DFT results

Formula, Case, Method, Remark, Result
"W-substituted InGaZnO4 (R3m, 11.1% of the In sublattice, 1.4×10²¹ cm⁻³)", "crystal with Ga and Zn in separate layers, periodic array of neutral dopants, at the undoped r2SCAN lattice, site symmetry m", DFT (r2SCAN), not checked against measurements; the cell's shape limits the site symmetry, mean nearest-neighbor distance of W 2.101 Å; shortest nearest-neighbor distance of W 2.085 Å; longest nearest-neighbor distance of W 2.125 Å; displacement of W from the lattice site 0.01 Å; mean nearest-neighbor distance of the replaced atom in the undoped host 2.188 Å
SnO2 (P42/mnm) with W on 2.08% of the Sn sites (5.7×10²⁰ cm⁻³), "periodic array of neutral dopants, at the undoped r2SCAN lattice, site symmetry mmm", DFT (r2SCAN), not checked against measurements, mean nearest-neighbor distance of W 1.980 Å; shortest nearest-neighbor distance of W 1.953 Å; longest nearest-neighbor distance of W 1.994 Å; displacement of W from the lattice site 0.00 Å; magnetic moment per dopant 1 μB; mean nearest-neighbor distance of the replaced atom in the undoped host 2.064 Å
In2O3 (Ia-3) with W on 3.12% of the In sites (9.5×10²⁰ cm⁻³), "periodic array of neutral dopants, site beside 6 O, at the undoped r2SCAN lattice, site symmetry 2", DFT (r2SCAN), "not checked against measurements; another form is close in energy, and other methods may prefer it", mean nearest-neighbor distance of W 2.059 Å; shortest nearest-neighbor distance of W 2.012 Å; longest nearest-neighbor distance of W 2.149 Å; displacement of W from the lattice site 0.02 Å; magnetic moment per dopant 1.88 μB; mean nearest-neighbor distance of the replaced atom in the undoped host 2.189 Å
β-Ga2O3 (C2/m) with W on 1.67% of the Ga sites (6.3×10²⁰ cm⁻³), "periodic array of neutral dopants, site beside 6 O, at the undoped r2SCAN lattice, site symmetry m", DFT (r2SCAN), not checked against measurements, mean nearest-neighbor distance of W 2.089 Å; shortest nearest-neighbor distance of W 2.053 Å; longest nearest-neighbor distance of W 2.131 Å; displacement of W from the lattice site 0.03 Å; magnetic moment per dopant 2.82 μB; mean nearest-neighbor distance of the replaced atom in the undoped host 1.998 Å